According to DFT (r2SCAN), Co₈InNi₂₃ [P4/mmm, tetragonal] has a formation enthalpy of 0.04 eV atom⁻¹.
At the DFT (r2SCAN) level, AgO₄ScSr₂ [P4/mmm, tetragonal] shows a volume of 16.8 Å3/atom.